Computed values

* initially clean Ge(100)-p(2×2) with buckled dimers after adsorption of 3.1 HBr molecules per nm², 1.28 nm² slab cell: r2SCAN+rVV10 (remark: from a provisional projection) pre-modification mean ICOHP of the Ge-Ge back bonds that survive, at surface Ge that becomes bonded to 1 added Br -4.59 eV, mean ICOHP per intact Ge–Ge back bond in the modified surface, surface Ge carrying 1 added Br -5.03 eV
* initially bare Si0.5Ge0.5(100), with buckled dimers (p(2×2)), after adsorbing 9.8 Br per nm², 1.23 nm² cell: r2SCAN+rVV10 (remark: a rebuilt layer, which a real surface needn't reach; from a provisional projection; one random arrangement of the alloy) average ICOHP of the intact Si–Ge back bonds before surface modification (lifted surface Si bonded to 3 added Br) -5.01 eV, average ICOHP of the intact Si–Ge back bonds after modification for a lifted surface Si atom bonded to 3 added Br -4.77 eV